Simulation summary

At the GW (G0W0 from HSE06) level, CuAu-ordered CuInS₂ shows a computed smallest direct gap of 0.940 eV. Measurements on CuInS2 (I-42d) find a band gap of 1.55 eV (bulk).
According to HSE, SrH₂S₂ (space group P3̄m1, no. 164) has a computed smallest direct gap of 4.756 eV.
At the DD-PBE0 level, Na3In2GaO6 (space group P-31m) (+2% uniaxial strain along [0001]) shows a computed smallest direct gap of 4.772 eV.
At the HSE level, chalcopyrite LiInSe₂ (space group I4̄2d, no. 122) shows a computed smallest direct gap of 2.574 eV. Measurements on LiInSe2 (Pna21) find a band gap of 2.85 eV.